amorphous Al2O3 film surface with an areal OH density of 7.2/nm², reaction O-H* + Mo(NtBu)2(NMe2)2 → O-Mo(NtBu)2(NMe2)* + HNMe2 (Mo(NtBu)2(NMe2)2 = bis(tert-butylimido)bis(dimethylamido)molybdenum) at a full inhibitor layer of butylphosphonic acid (bound by BuPO3H2 + OH* → PC4H10O3* + H2O; 5.4 per nm²), 1.11 nm² supercell; optB88-vdW//r2SCAN+rVV10 (remark: not checked against measurements; from a constrained structure, not a true saddle; one patch of a glass that a learned potential made; the reference layer relaxed to a lower form; the slab has a lower form); ETS relative to the separated reactants: 17.84 eV; shift of the transition-state energy by the inhibitor, inhibited less uninhibited surface, each at its best site: 19.12 eV
Cu adatom (single) on Cu(100), top layer Cu_3Ge in composition; RPBE (remark: not checked against measurements; the added element's arrangement is assumed); minimum activation energy for surface diffusion by hopping: 0.521 eV; activation energy for adatom exchange with a surface atom: 0.264 eV
gaseous HfCpMe2⁺, cation of: (cyclopentadienyl)dimethylhafnium; ωB97M-V//ωB97X-D3(BJ); ground state multiplicity M: 1
amorphous GaZnO_x (Ga/Zn = 1/1), Ga atom (neighbours O at 1.84, 1.85, 1.86 and 1.89 Å; nearest metal Zn at 3.18 Å; 4.83 Å from the defect) at an O vacancy (charge +1; the missing O was bonded to 1 Ga and 3 Zn; nearest metals Ga at 1.8 Å, Zn at 2.1 Å, Zn at 2.7 Å, Ga at 2.8 Å and Zn at 3.1 Å); LAK on r2SCAN geometries (remark: a learned potential made the glass; this form is never the stable one in HSE06); s-orbital spin population in the atom's PAW sphere: 0.004 electrons; p-projected spin density integrated over the atomic PAW sphere: 0.005 electrons; d component of the site-projected spin magnetisation (PAW sphere): 0.001 electrons
gaseous WF4Cl2; PBE0-D3(BJ); permanent electric dipole moment: 0.00 D; orbital energy of the HOMO: -10.36 eV; computed frontier orbital energy gap: 5.43 eV; vibrational zero-point energy: 32.3 kJ/mol; standard absolute molar entropy, 298 K: 383 J/(mol K); harmonic frequency of the strongest IR band: 700 cm-1
BuOH adsorbed on bare W(110), coverage 0.88 per nm², intact; vdW-DF2 (remark: the same calculation in r2SCAN+rVV10 missed its lab check); adsorption energy (negative if bound): -0.88 eV
bare TiN(100), surface Ti atom (bonded to 5 N, and to F of the adsorbate; level with the adsorbate-free surface's top heavy atom; one of 4 alike) beside intact adsorbed MoF6, coverage 0.86 per nm²; PBEsol ΔSCF on r2SCAN+rVV10 geometries (remark: its lab check passed, but had no case like this); Ti 2p3/2 relative binding energy (substrate line set to zero): 0.19 eV
beta-Si3N4, interstitial H, charge 0, spin 1/2, about C3h symmetry, nucleus: Si with 4 N at 1.73 to 1.74 Å, 3.06 Å from the atom with the most spin, mean of 6 alike; DFT-HSE06 (remark: this charge is never the stable one; the isotropic part lacks core polarization); Si-29 contact hyperfine constant: -0.23 MHz; ²⁹Si dipolar hyperfine coupling T (A∥ = a_iso + 2T): -0.60 MHz
amorphous In-Ga-Zn-O (In:Ga:Zn = 2:2:1), 12 non-hydroxyl O atoms (those within 4 Å of the defect) at interstitial H (charge -1; as a hydroxyl; nearest metals In at 2.6 Å, In at 2.6 Å, In at 2.8 Å, Zn at 3.1 Å and In at 3.2 Å); DFT-r2SCAN (remark: not checked against measurements; a learned potential made the glass; metals trap two of the electrons, and in HSE06 such forms are almost never as stable as charge +1; includes a lasting rearrangement of the glass; without the cell's charged background, about 0.2 eV higher per unit of positive charge); average initial-state O 1s BE shift vs. the same atoms in the defect-free cell: -0.08 eV
clean Mo(110) surface, surface Mo atom (bonded to 10 Mo, and to F of the adsorbate; level with the adsorbate-free surface's top heavy atom; one of 2 alike) beside reacted HF (split into F (on Mo) and H (on Mo)), 0.89 nm⁻² coverage; PBEsol ΔSCF on r2SCAN+rVV10 geometries (remark: its lab check passed, but had no case like this; other products may be lower); Mo 3d5/2 core-level binding energy relative to EF (calibrated against one experimental peak): 227.79 eV; Mo 3d5/2 relative binding energy (substrate line set to zero): -0.11 eV
amorphous In-Ga-Zn oxide (In:Ga:Zn = 3:1:1), O atom (bonded to 3 In and 1 Zn; 2.37 Å from the defect) at interstitial H (charge -1; as a hydroxyl; nearest metals In at 2.7 Å, In at 2.8 Å, In at 2.9 Å, Ga at 2.9 Å and Zn at 3.1 Å); LAK on r2SCAN geometries (remark: such values missed their lab check; a learned potential made the glass; it may ionize in a larger cell; metals trap two of the electrons, and in HSE06 such forms are almost never as stable as charge +1; includes a lasting rearrangement of the glass); ¹⁷O quadrupole coupling constant (C_Q): 4.32 MHz
ordered Sc0.125Al0.875N [Cm, #8], Co-for-Sc substitution, ordered phase of the alloy; DD-RSH-CAM (remark: less sure for a partly filled d or f shell; the carriers may be the host's own; a charge may not be stable; this method missed its lab check); (3+/1+) defect level above the top of the valence band: 0.32 eV; (3+/1+) defect level below the bottom of the conduction band: 5.69 eV
electron-impact fragmentation of ScCl2 gas into the cation ScCl⁺ and the atomic anion Cl⁻; r2SCAN-D4//ωB97X-D3(BJ) (remark: not checked against measurements); thermodynamic threshold energy at 0 K: 8.00 eV
SiH(NMe2)3 adsorbed on bare Si(100), with buckled dimers (p(2×2)), non-dissociative adsorption, θ = 0.85 nm⁻²; RPBE-D3//r2SCAN+rVV10 (remark: the same calculation in r2SCAN+rVV10 missed its lab check; at best metastable, as a reacted form is lower in r2SCAN+rVV10); adsorption energy (negative if bound): -1.59 eV
Rh(EtCp)(CO)2 adsorbed on Rh(111); r2SCAN+rVV10//rev-vdW-DF2 (remark: the same calculation in rev-vdW-DF2 missed its lab check; the slab's lower magnetic state isn't used); adsorption energy E_ads (negative = bound): -3.89 eV; formation energy relative to Rh(s), CH4(g), H2O(g) and H2(g): 8.80 eV
macedonite (PbTiO3), interstitial Si; DD-RSH-CAM (remark: this charge state isn't settled); minimum Si–O interatomic distance in charge state +4: 1.67 Å; minimum Si–O interatomic distance in charge state +3: 1.70 Å; minimum Si–O interatomic distance in charge state +1: 1.61 Å
an isolated pair of neutral Ti and Cr atoms, lowest electronic state found, relative to the separate atoms; scalar-relativistic Hartree-Fock (remark: not checked against measurements); two-body interaction energy at 0.5 Å separation: 1004.7 eV; two-body interaction energy at 0.6 Å separation: 534.5 eV; two-body interaction energy at 0.7 Å separation: 289.4 eV; two-body interaction energy at 0.8 Å separation: 166.4 eV; two-body interaction energy at 0.9 Å separation: 100.1 eV; two-body interaction energy at 1 Å separation: 63.37 eV
monoclinic HfO2 [P21/c, #14], Hf self-interstitial, charge +3, spin 1/2, about C1 symmetry, nucleus: Hf with 7 O at 2.00 to 2.24 Å, 2.92 Å from the atom with the most spin; DFT-HSE06 (remark: hardly checked against measurements for such a metal; the orbital term is left out, and may be large; the isotropic part lacks core polarization); ¹⁷⁷Hf isotropic hyperfine parameter a_iso: -4.75 MHz; axial part (A∥ − A_iso)/2 of the ¹⁷⁷Hf hyperfine tensor: 1.24 MHz
GaN(10-10) with 1 ML NH2 atop surface Ga and 1 ML H atop surface N (one per site), band of the scissor of NH2 bonded to Ga (6 modes per cell), cell area 1.0 nm²; DFT-PBEsol (remark: not checked against measurements); absolute IR intensity A per cell (E-field perpendicular to the surface): 58 km/mol
oxygen interstitial defect in amorphous In-Ga-Zn oxide of metal composition In:Ga:Zn = 2:1:3, at a site where it rests at charge 0 as a peroxide ion, with O bonded to In at 2.15 Å, In at 2.27 Å, and O bonded to Zn at 1.93 Å, Zn at 2.07 Å, Fermi level at the conduction band minimum, against ½O2; DD-PBE0 (remark: a learned potential made the glass; not checked against measurements, and a related check on crystals missed; one site in one model); formation energy of the defect in the 0 charge state: 0.62 eV; formation energy of the defect in the -2 charge state: -1.13 eV
gas-phase DI channel e⁻ + HfF4(C2H4) → 2e⁻ + HfF3(C2H4)⁺ + F; ωB97M-V//ωB97X-D3(BJ) (remark: not checked against measurements); thermodynamic threshold energy at 0 K: 13.21 eV
vapor-phase elimination of atomic F from SnF(OH)3 to give Sn(OH)3; PBE0-D3(BJ)//ωB97X-D3(BJ) (remark: not checked against measurements); bond dissociation energy (BDE) at 0 K: 4.64 eV
neutral Ne atom interacting with a second neutral Ne atom in vacuum, zero of energy at infinitely separated atoms, lowest electronic state obtained; scalar-relativistic Hartree-Fock (remark: the same calculation in r2SCAN missed its lab check on noble gases' repulsion below 80 eV); two-body interaction energy at 2.4 Å separation: 0.062 eV; two-body interaction energy at 2.6 Å separation: 0.025 eV
initially bare CoSi2(111), ending in a Si-Co-Si trilayer, after adsorbing 24.6 F per nm², 1.10 nm² surface cell; r2SCAN+rVV10 (remark: a rebuilt layer, which a real surface needn't reach); average Bader charge on added F atoms coordinated to 1 Si: -0.86 e; average F–Si bond length of added F bonded to 1 Si: 1.588 Å